{"compound": "AgBaCa (010)", "space_group": "No. 14", "system": "outermost layer Ag, subsurface Ba", "method": "r2SCAN", "direction-averaged surface stress (tensile positive) [N/m]": 0.0}
{"compound": "P₂S₆Zn", "space_group": "No. 15", "system": "self-trapped hole (STH)", "method": "r2SCAN", "self-trapping energy [eV]": 0.12, "energy level above the valence band maximum [eV]": 0.72, "distortion energy E_dist [eV]": 0.60}